Calculated properties

Q: What does HSE06 give for Hg$_{2}$Cd$_{5}$Te$_{7}$ (space group R3m) (ε$_{biax}$ = +3% in the (0001) plane)?
A: The computed band-gap energy is 0.59 eV.

Q: What does r2SCAN give for Sn$_{2}$CuSb$_{3}$ (space group Cm) (ε$_{biax}$ = +1% in the (001) plane)?
A: The longest Cu bond length in the first coordination shell is 2.574 Å and the strain perpendicular to the (001) plane is -0.615 %.

Task: estimate the HSE06 result for strontia (SrO) (space group P6$_{3}$/mmc) (ε$_{biax}$ = -2% in the (11-20) plane).
Answer: energy at which optical absorption first reaches 10 per micrometre 5.420 eV, reflectance at 589 nm 9.076 %, real part of the complex refractive index at 589 nm 1.862, Im(ñ) at 589 nm 0.000, real part of the complex refractive index at 193 nm 2.246 and Im(ñ) at 193 nm 0.315
Experimentally, unstrained SrO (Fm-3m) has a refractive index of 1.87 (average index).

Task: estimate the MACE-MPA-0 (machine-learned potential) result for Ti8CoPd3 (space group P4/mmm).
Answer: minimum optical phonon frequency ω$_{min}$ at the Γ point (imaginary modes negative) 49.06 cm⁻¹

Task: estimate the M06-HF result for C$_{27}$H$_{20}$OS$_{2}$ (space group P-1).
Answer: computed band-gap energy 7.11 eV

Task: estimate the HSE06 result for Ga2B2N3As (space group Imm2).
Answer: computed band-gap energy 2.56 eV

Q: What does r2SCAN give for Ti$_{3}$Zr$_{3}$N (space group P1)?
A: The longest Zr bond length in the first coordination shell is 2.257 Å.

Q: What does WC give for SnHg$_{4}$Se$_{5}$ (space group R-3m) (remark: doubtful)?
A: The D(E) averaged from about 0.2 eV below to about 0.2 eV above E$_{F}$ is 0.260 states/eV per atom.